{"formula": "amorphous InGaZnO4 generated with a cooling rate of 270 K/ps", "case": "Ga atom (bonded to 4 O; 3.41 Å from the defect) at an O vacancy (charge 0; the missing O was bonded to 1 In, 1 Ga and 2 Zn; nearest metals Ga at 1.7 Å, In at 1.8 Å, Zn at 2.5 Å, Zn at 2.6 Å and Ga at 3.4 Å)", "xc": "HSE06 on r2SCAN geometries", "remark": "such values missed their lab check; a learned potential made the glass", "quadrupole coupling C_Q of ⁷¹Ga [MHz]": -10.1}